Computed values

LAK on r2SCAN geometries predicts that an O atom (bonded to 1 In and 3 Zn; 3.20 Å from the defect) at an O vacancy holding one H (charge +1; as H on metal; the missing O was bonded to 4 Zn; nearest metals Zn at 1.9 Å, Zn at 2.0 Å, Zn at 2.1 Å, Zn at 2.7 Å and Zn at 3.4 Å) in amorphous In-Zn oxide (In:Zn = 1:3) (remark: such values missed their lab check; a learned potential made the glass) has a ¹⁷O quadrupole coupling constant (C_Q) of -1.78 MHz.
r2SCAN meta-GGA gives an O atom (bonded to 2 In and 2 Zn; 2.92 Å from the defect) at an O vacancy (charge +2; the missing O was bonded to 4 In; nearest metals In at 2.4 Å, In at 2.4 Å, In at 2.7 Å, In at 2.9 Å and Zn at 3.6 Å) in amorphous In-Zn oxide (In:Zn = 2:1) (remark: such values missed their lab check; a learned potential made the glass) a ¹⁷O quadrupole coupling constant (C_Q) of 4.10 MHz and an EFG asymmetry parameter η of 0.28.
LAK on r2SCAN geometries predicts that an O atom (bonded to 1 Ga and 2 Zn; 3.64 Å from the defect) at an O vacancy holding two H (charge 0; as one H on metal and a hydroxyl; the missing O was bonded to 2 In and 1 Ga; nearest metals Ga at 1.9 Å, In at 2.3 Å, In at 2.5 Å, Zn at 3.2 Å and Zn at 3.8 Å) in amorphous phase of In-Ga-Zn-O with 5:1:6 cation stoichiometry (remark: such values missed their lab check; a learned potential made the glass; it may ionize in a larger cell) has a ¹⁷O quadrupole coupling constant (C_Q) of 2.43 MHz.
HSE06 on r2SCAN geometries predicts that an O atom (bonded to 2 In and 1 Ga at 1.87 to 2.10 Å) in amorphous InGaO_x (In/Ga = 2/1) (defect-free, quenched sample 4) (remark: such values missed their lab check; a learned potential made the glass) has a ¹⁷O quadrupole coupling constant (C_Q) of 5.51 MHz.
r2SCAN meta-GGA predicts that an O atom (bonded to 2 In and 2 Zn; 3.04 Å from the defect) at an O vacancy (charge +2; the missing O was bonded to 2 In and 1 Zn; nearest metals In at 2.3 Å, In at 2.5 Å, Zn at 2.8 Å, Ga at 2.9 Å and Ga at 3.0 Å) in amorphous In-Ga-Zn oxide (In:Ga:Zn = 2:1:3) (remark: such values missed their lab check; a learned potential made the glass) has a ¹⁷O quadrupole coupling constant (C_Q) of 3.86 MHz and an EFG asymmetry parameter η of 0.49.
HSE06 on r2SCAN geometries gives an O atom (bonded to 2 In and 1 Ga; 2.99 Å from the defect) at an O vacancy holding one H (charge -1; as H on metal; the missing O was bonded to 1 In, 1 Ga and 2 Zn; nearest metals Ga at 1.8 Å, Zn at 2.1 Å, In at 2.4 Å, Zn at 2.7 Å and Ga at 3.2 Å) in amorphous phase of In-Ga-Zn-O with 3:2:1 cation stoichiometry (remark: such values missed their lab check; a learned potential made the glass; it may ionize in a larger cell; metals trap two of the electrons, and in HSE06 such forms are almost never as stable as charge +1) a ¹⁷O quadrupole coupling constant (C_Q) of 5.03 MHz.
HSE06 on r2SCAN geometries gives an O atom (bonded to 2 Ga and 1 Zn; 2.60 Å from the defect) at an O vacancy holding two H (charge 0; as two H on metals; the missing O was bonded to 2 Ga and 1 Zn; nearest metals Ga at 1.7 Å, Ga at 1.9 Å, Zn at 2.0 Å, Ga at 3.0 Å and Ga at 3.2 Å) in amorphous Ga-Zn oxide (Ga:Zn = 5:1) (remark: such values missed their lab check; a learned potential made the glass) a ¹⁷O quadrupole coupling constant (C_Q) of 4.73 MHz.
LAK on r2SCAN geometries gives an O atom (bonded to 4 Zn; 3.53 Å from the defect) at an O vacancy (charge +2; the missing O was bonded to 2 Ga and 2 Zn; nearest metals Zn at 2.1 Å, Ga at 2.5 Å, Ga at 2.6 Å, Ga at 2.6 Å and Zn at 2.7 Å) in amorphous GaZnO_x (Ga/Zn = 1/2) (remark: such values missed their lab check; a learned potential made the glass) a ¹⁷O quadrupole coupling constant (C_Q) of 1.98 MHz.
HSE06 on r2SCAN geometries gives an O atom (bonded to 4 In; 3.45 Å from the defect) at interstitial H (charge +1; as a hydroxyl; nearest metals In at 2.6 Å, In at 2.6 Å, In at 2.6 Å, In at 2.7 Å and In at 2.8 Å) in In2O3 (amorphous) (remark: such values missed their lab check; a learned potential made the glass) a ¹⁷O quadrupole coupling constant (C_Q) of -2.87 MHz.
r2SCAN meta-GGA gives an O atom (bonded to 4 Zn at 1.93 to 2.10 Å) in amorphous phase of In-Ga-Zn-O with 1:1:4 cation stoichiometry (defect-free, quenched sample 5) (remark: such values missed their lab check; a learned potential made the glass) a ¹⁷O quadrupole coupling constant (C_Q) of 2.57 MHz and an EFG asymmetry parameter η of 0.74.
HSE06 on r2SCAN geometries gives an O atom (bonded to 3 In and 1 Zn at 1.90 to 2.35 Å) in amorphous phase of In-Ga-Zn-O with 3:1:1 cation stoichiometry (defect-free, quenched sample 7) (remark: such values missed their lab check; a learned potential made the glass; the sign means little, as η is near 1) a ¹⁷O quadrupole coupling constant (C_Q) of -3.24 MHz.
HSE06 on r2SCAN geometries gives an O atom (bonded to 3 Ga at 1.87 to 1.97 Å) in Ga2O3 (amorphous) (defect-free, quenched sample 8) (remark: such values missed their lab check; a learned potential made the glass) a ¹⁷O quadrupole coupling constant (C_Q) of 5.74 MHz.
LAK on r2SCAN geometries gives an O atom (bonded to 1 In and 3 Ga; 2.39 Å from the defect) at an O vacancy (charge 0; the missing O was bonded to 1 In and 2 Ga; nearest metals In at 1.4 Å, Ga at 1.5 Å, Ga at 2.5 Å, In at 3.4 Å and Ga at 3.6 Å) in amorphous InGaO_x (In/Ga = 1/5) (remark: such values missed their lab check; a learned potential made the glass) a ¹⁷O quadrupole coupling constant (C_Q) of 3.73 MHz.
r2SCAN meta-GGA predicts that an O atom (bonded to 4 In; 2.46 Å from the defect) at an O vacancy holding one H (charge +1; as H on metal; the missing O was bonded to 3 In and 1 Zn; nearest metals In at 2.2 Å, In at 2.3 Å, Zn at 2.7 Å, In at 2.7 Å and Zn at 3.6 Å) in amorphous phase of In-Ga-Zn-O with 10:1:1 cation stoichiometry (remark: such values missed their lab check; a learned potential made the glass; the sign means little, as η is near 1) has a ¹⁷O quadrupole coupling constant (C_Q) of -2.88 MHz and an EFG asymmetry parameter η of 0.97.
LAK on r2SCAN geometries gives an O atom (bonded to 3 In and 1 Ga; to 2 In and 2 Ga without the defect; 2.82 Å from the defect) at interstitial H (charge -1; as a hydroxyl; nearest metals Ga at 2.3 Å, In at 2.6 Å, In at 2.8 Å, Ga at 3.0 Å and In at 3.3 Å) in amorphous InGaO_x (In/Ga = 3/1) (remark: such values missed their lab check; a learned potential made the glass; the structure isn't a minimum in HSE06; it may ionize in a larger cell; metals trap two of the electrons, and in HSE06 such forms are almost never as stable as charge +1; includes a lasting rearrangement of the glass) a ¹⁷O quadrupole coupling constant (C_Q) of -3.32 MHz.
HSE06 on r2SCAN geometries predicts that an O atom (bonded to 4 Zn; 3.54 Å from the defect) (the lower in coupling of 2 such) at interstitial H (charge +1; as a hydroxyl; nearest metals Zn at 2.3 Å, Zn at 2.3 Å, Zn at 2.6 Å, Zn at 2.6 Å and Zn at 2.7 Å) in amorphous InZnO_x (In/Zn = 1/5) (remark: such values missed their lab check; a learned potential made the glass) has a ¹⁷O quadrupole coupling constant (C_Q) of 1.49 MHz.
r2SCAN meta-GGA gives an O atom (bonded to 1 In, 1 Ga and 1 Zn at 1.82 to 2.08 Å) in amorphous phase of In-Ga-Zn-O with 2:3:1 cation stoichiometry (defect-free, quenched sample 3) (remark: such values missed their lab check; a learned potential made the glass) a ¹⁷O quadrupole coupling constant (C_Q) of 4.49 MHz and an EFG asymmetry parameter η of 0.10.
HSE06 on r2SCAN geometries gives an O atom (bonded to 2 In and 1 Ga; 3.48 Å from the defect) at interstitial H (charge -1; as H on metal; nearest metals Zn at 1.6 Å, Zn at 1.8 Å, Zn at 2.9 Å, In at 3.3 Å and Ga at 3.5 Å) in amorphous phase of In-Ga-Zn-O with 1:2:1 cation stoichiometry (remark: such values missed their lab check; a learned potential made the glass; usually not the lowest form at this charge; includes a lasting rearrangement of the glass) a ¹⁷O quadrupole coupling constant (C_Q) of 5.66 MHz.
r2SCAN meta-GGA gives an O atom (bonded to 1 Ga and 3 Zn; 3.00 Å from the defect) at an O vacancy holding one H (charge -1; as H on metal; the missing O was bonded to 2 Ga and 1 Zn; nearest metals Ga at 1.4 Å, Ga at 1.6 Å, Zn at 1.7 Å, Zn at 3.2 Å and Zn at 3.3 Å) in amorphous GaZnO_x (Ga/Zn = 1/5) (remark: such values missed their lab check; a learned potential made the glass; it may ionize in a larger cell; metals trap two of the electrons, and in HSE06 such forms are almost never as stable as charge +1) a ¹⁷O quadrupole coupling constant (C_Q) of -1.94 MHz and an EFG asymmetry parameter η of 0.50.
HSE06 on r2SCAN geometries gives an O atom (bonded to 1 In and 3 Zn at 1.98 to 2.15 Å) in amorphous phase of In-Ga-Zn-O with 1:3:6 cation stoichiometry (defect-free, quenched sample 8) (remark: such values missed their lab check; a learned potential made the glass) a ¹⁷O quadrupole coupling constant (C_Q) of 1.98 MHz.
r2SCAN meta-GGA gives an O atom (bonded to 2 Ga and 2 Zn at 1.88 to 2.24 Å) in amorphous GaZnO_x (Ga/Zn = 2/1) (defect-free, quenched sample 6) (remark: such values missed their lab check; a learned potential made the glass) a ¹⁷O quadrupole coupling constant (C_Q) of -2.82 MHz and an EFG asymmetry parameter η of 0.39.
r2SCAN meta-GGA predicts that an O atom (bonded to 3 Ga and 1 Zn; 3.47 Å from the defect) at an O vacancy (charge 0; the missing O was bonded to 1 In, 1 Ga and 2 Zn; nearest metals Zn at 1.7 Å, In at 1.7 Å, Zn at 1.8 Å, Ga at 2.4 Å and Ga at 3.6 Å) in amorphous phase of In-Ga-Zn-O with 1:4:1 cation stoichiometry (remark: such values missed their lab check; a learned potential made the glass) has a ¹⁷O quadrupole coupling constant (C_Q) of -3.01 MHz and an EFG asymmetry parameter η of 0.51.
r2SCAN meta-GGA predicts that an O atom (bonded to 4 In; to 5 In without the defect; 2.81 Å from the defect) at an O vacancy (charge +2; the missing O was bonded to 3 In and 2 Zn; nearest metals In at 2.3 Å, Zn at 2.5 Å, In at 2.5 Å, Zn at 2.5 Å and In at 2.6 Å) in amorphous phase of In-Ga-Zn-O with 4:1:1 cation stoichiometry (remark: such values missed their lab check; a learned potential made the glass; includes a lasting rearrangement of the glass) has a ¹⁷O quadrupole coupling constant (C_Q) of 1.76 MHz and an EFG asymmetry parameter η of 0.24.
LAK on r2SCAN geometries predicts that an O atom (bonded to 3 In and 1 Ga; to 2 In and 1 Ga without the defect; 3.38 Å from the defect) at an O vacancy with one H 3.2 Å away (charge -1; as H on metal; the missing O was bonded to 1 In and 2 Ga; the metals nearest to the vacant site are In at 1.7 Å, Ga at 1.7 Å, Ga at 2.2 Å, Ga at 2.6 Å and Ga at 3.5 Å) in amorphous InGaO_x (In/Ga = 1/1) (remark: such values missed their lab check; a learned potential made the glass; metals trap two of the electrons, and in HSE06 such forms are almost never as stable as charge +1; includes a lasting rearrangement of the glass) has a ¹⁷O quadrupole coupling constant (C_Q) of 3.21 MHz.
r2SCAN meta-GGA predicts that an O atom (bonded to 4 In; 3.84 Å from the defect) at an O vacancy holding one H (charge +1; as H on metal; the missing O was bonded to 2 In and 2 Zn; nearest metals Zn at 1.9 Å, In at 2.0 Å, Zn at 2.3 Å, In at 2.4 Å and Ga at 3.4 Å) in a-InGaZnO4 (cooling rate 3 K/ps) (remark: such values missed their lab check; a learned potential made the glass) has a ¹⁷O quadrupole coupling constant (C_Q) of 1.24 MHz and an EFG asymmetry parameter η of 0.49.
LAK on r2SCAN geometries gives an O atom (bonded to 1 In, 1 Ga and 1 Zn; 2.03 Å from the defect) at interstitial H (charge +1; as a hydroxyl; nearest metals Zn at 2.5 Å, In at 2.5 Å, In at 2.8 Å, In at 2.9 Å and Ga at 2.9 Å) in amorphous phase of In-Ga-Zn-O with 3:1:2 cation stoichiometry (remark: such values missed their lab check; a learned potential made the glass) a ¹⁷O quadrupole coupling constant (C_Q) of 3.50 MHz.
r2SCAN meta-GGA gives an O atom (neighbours Ga at 1.84 Å (which has 5 O), In at 2.11 Å (6 O), In at 2.30 Å (6 O), In at 2.39 Å (5 O); 2.74 Å from the defect) at interstitial H (charge -1; as H on metal; nearest metals In at 1.8 Å, Ga at 1.9 Å, Ga at 2.7 Å, Ga at 3.2 Å and In at 3.2 Å) in amorphous In-Ga-Zn oxide (In:Ga:Zn = 2:1:1) (remark: such values missed their lab check; a learned potential made the glass; the structure isn't a minimum in HSE06; usually not the lowest form at this charge; includes a lasting rearrangement of the glass) a ¹⁷O quadrupole coupling constant (C_Q) of -4.14 MHz and an EFG asymmetry parameter η of 0.44.
r2SCAN meta-GGA predicts that an O atom (bonded to 2 In and 1 Ga; 3.79 Å from the defect) at an O vacancy (charge +2; the missing O was bonded to 3 In and 1 Ga; nearest metals Ga at 2.3 Å, In at 2.3 Å, In at 2.4 Å, In at 2.7 Å and Ga at 2.9 Å) in amorphous InGaO_x (In/Ga = 1/2) (remark: such values missed their lab check; a learned potential made the glass) has a ¹⁷O quadrupole coupling constant (C_Q) of 4.84 MHz and an EFG asymmetry parameter η of 0.67.
r2SCAN meta-GGA predicts that an O atom (bonded to 1 Ga and 2 Zn; 2.87 Å from the defect) at an O vacancy (charge +2; the missing O was bonded to 1 Ga and 3 Zn; nearest metals Zn at 1.7 Å, Zn at 2.4 Å, Ga at 2.4 Å, Zn at 3.0 Å and Ga at 3.3 Å) in amorphous In-Ga-Zn oxide (In:Ga:Zn = 1:1:2) (remark: such values missed their lab check; a learned potential made the glass; includes a lasting rearrangement of the glass) has a ¹⁷O quadrupole coupling constant (C_Q) of 4.49 MHz and an EFG asymmetry parameter η of 0.47.